{"compound": "AuB4 (gold boride)", "space_group": "#166", "method": "HISS+SOC", "computed band gap [eV]": 0.00}
{"compound": "Ta3MoC4", "space_group": "Pmmm", "method": "SOGGA", "computed band gap [eV]": 0.00}